r2SCAN+rVV10 run on Cs₂O₂Cl in C2/m, monoclinic finished: site moments (O) = 0.32 μB